First-principles data

| compound | case | method | remark | maximum total electron ionization cross section σ_max [Å²] |
|---|---|---|---|---|
| gaseous SiH2(vinyl) | name: dihydrido(vinyl)silicon | binary-encounter-Bethe (BEB) theory on Hartree-Fock orbitals with an ωB97M-V threshold | this method missed its lab check | 9.04 |
| gaseous S(NH2)2 | name: diamidosulfur | binary-encounter-Bethe (BEB) theory on Hartree-Fock orbitals with an ωB97M-V threshold | this method missed its lab check | 8.62 |
| gaseous SO2(OH) | name: hydroxodioxosulfur | binary-encounter-Bethe (BEB) theory on G0W0 levels//ωB97X-D3(BJ) | this method missed its lab check | 7.48 |
| gaseous GeH2(SiH3) | name: dihydrido(silyl)germanium | binary-encounter-Bethe (BEB) theory on G0W0 levels//ωB97X-D3(BJ) | this method missed its lab check | 9.68 |